First-principles data

crystal & system & functional & remark & result \\
\hline
chlorine-on-oxygen substitutional defect in InGaZnO4 (amorphous, 3 K/ps cooling) & mean value over the sites & r2SCAN + transition-state theory & a learned potential made the glass; not checked against measurements; a lower hop is often missed; one hop doesn't show how mobile it is & log10 of the lowest-barrier hop's rate per second (charge +1, Cl moves to another place, at 100 °C) -15.2; log10 of the lowest-barrier hop's rate per second (charge +1, Cl moves to another place, at 250 °C) -7.0; log10 of the lowest-barrier hop's rate per second (charge +1, Cl moves to another place, at 400 °C) -2.5 \\
an O vacancy in amorphous In-Ge oxide (In:Ge = 5:1) & mean over sites & DD-PBE0 + transition-state theory with r2SCAN prefactors & a learned potential made the glass; not checked against measurements; leaves out hops that are too fast for the theory, which lowers the mean & log10 of the lowest-barrier hop's rate per second (charge +2, the vacancy moves, at 100 °C) 3.9; log10 of the lowest-barrier hop's rate per second (charge +2, the vacancy moves, at 250 °C) 6.5; log10 of the lowest-barrier hop's rate per second (charge +2, the vacancy moves, at 400 °C) 7.9 \\
H interstitial in amorphous In-Si-O (In:Si = 14:1) & mean value over the sites & r2SCAN + transition-state theory & a learned potential made the glass; not checked against measurements; in r2SCAN it would probably ionise first at some sites & log10 of the lowest-barrier hop's rate per second (charge -1, H moves among the metals, at 100 °C) 1.9; log10 of the lowest-barrier hop's rate per second (charge -1, H moves among the metals, at 250 °C) 5.2; log10 of the lowest-barrier hop's rate per second (charge -1, H moves among the metals, at 400 °C) 7.0 \\
V_O in a-In-Ga-Zn-O (In:Ga:Zn = 2:1:3) & mean value over the sites & r2SCAN + transition-state theory & a learned potential made the glass; not checked against measurements; leaves out hops that are too fast for the theory, which lowers the mean & log10 of the lowest-barrier hop's rate per second (charge +2, the vacancy moves, at 400 °C) 8.4 \\
V_O in a-In-Al-Zn-O (In:Al:Zn = 3:1:2) & mean value over the sites & r2SCAN + transition-state theory & a learned potential made the glass; not checked against measurements & log10 of the lowest-barrier hop's rate per second (charge +2, the vacancy moves, at 100 °C) 4.8; log10 of the lowest-barrier hop's rate per second (charge +2, the vacancy moves, at 250 °C) 7.1 \\
an O vacancy in amorphous In-Ga-Zn oxide (In:Ga:Zn = 1:1:2) & mean over sites & HISS + transition-state theory with r2SCAN prefactors & a learned potential made the glass; not checked against measurements; leaves out hops that are too fast for the theory, which lowers the mean & log10 of the lowest-barrier hop's rate per second (charge +2, the vacancy moves, at 400 °C) 7.6 \\
chlorine substituting for oxygen in amorphous indium gallium zinc oxide (In:Ga:Zn = 3:1:1) & mean value over the sites & r2SCAN + transition-state theory & a learned potential made the glass; not checked against measurements; a lower hop is often missed; one hop doesn't show how mobile it is & log10 of the lowest-barrier hop's rate per second (charge +1, Cl moves to another place, at 100 °C) -11.3; log10 of the lowest-barrier hop's rate per second (charge +1, Cl moves to another place, at 250 °C) -4.4; log10 of the lowest-barrier hop's rate per second (charge +1, Cl moves to another place, at 400 °C) -0.6 \\